Simulation summary

r²SCAN+rVV10 shifted to the HSE06 gap run on CsBiP2S6 [P21] finished: onset of direct absorption at 1 per μm = 3.32 eV, theoretical onset above band gap = 0.07 eV, onset of direct absorption at 10 per μm = 3.47 eV, direct absorption at 589 nm = 0.00 per μm, efficiency of an ideal solar cell 0.5 μm thick by direct absorption = 2.2 %
r²SCAN+rVV10 shifted to the HSE06 gap run on Li2BaSiSe4 [I-42m] finished: onset of direct absorption at 1 per μm = 4.03 eV, theoretical onset above band gap = 1.21 eV, onset of direct absorption at 10 per μm = 4.43 eV, direct absorption at 589 nm = 0.00 per μm, efficiency of an ideal solar cell 0.5 μm thick by direct absorption = 0.5 %
r²SCAN shifted to the HSE06 gap with spin–orbit coupling run on B₂Cl₈CsTl [R3̄, No. 148] finished: onset of direct absorption at 1 per μm = 5.31 eV, theoretical onset above band gap = 0.00 eV, onset of direct absorption at 10 per μm = 5.44 eV, direct absorption at 589 nm = 0.00 per μm, efficiency of an ideal solar cell 0.5 μm thick by direct absorption = 0.0 %
r²SCAN+U shifted to the HSE06 gap run on F₃O₃V₂ [C2, No. 5] finished: onset of direct absorption at 1 per μm = 2.91 eV, theoretical onset above band gap = 0.13 eV, onset of direct absorption at 10 per μm = 3.70 eV, direct absorption at 589 nm = 0.00 per μm, efficiency of an ideal solar cell 0.5 μm thick by direct absorption = 5.1 %
r²SCAN+rVV10 shifted to the HSE06 gap run on CeNaSe₂ [R3̄m, No. 166] finished: onset of direct absorption at 1 per μm = 3.01 eV, theoretical onset above band gap = 0.19 eV, onset of direct absorption at 10 per μm = 4.98 eV, direct absorption at 589 nm = 0.00 per μm, efficiency of an ideal solar cell 0.5 μm thick by direct absorption = 3.6 %
r²SCAN shifted to the HSE06 gap run on Ba₃O₁₄PbV₄ [P1̄, No. 2] finished: onset of direct absorption at 1 per μm = 4.41 eV, theoretical onset above band gap = 0.01 eV, onset of direct absorption at 10 per μm = 4.81 eV, direct absorption at 589 nm = 0.00 per μm, efficiency of an ideal solar cell 0.5 μm thick by direct absorption = 0.0 %
r²SCAN+rVV10 shifted to the HSE06 gap run on K2Au2SnS4 [P-1] finished: onset of direct absorption at 1 per μm = 3.14 eV, theoretical onset above band gap = 0.47 eV, onset of direct absorption at 10 per μm = 3.54 eV, direct absorption at 589 nm = 0.00 per μm, efficiency of an ideal solar cell 0.5 μm thick by direct absorption = 3.0 %
r²SCAN+rVV10 shifted to the HSE06 gap run on Br₄In₂NaRb [P2/m, No. 10] finished: onset of direct absorption at 1 per μm = 3.21 eV, theoretical onset above band gap = 0.30 eV, onset of direct absorption at 10 per μm = 4.20 eV, direct absorption at 589 nm = 0.00 per μm, efficiency of an ideal solar cell 0.5 μm thick by direct absorption = 3.5 %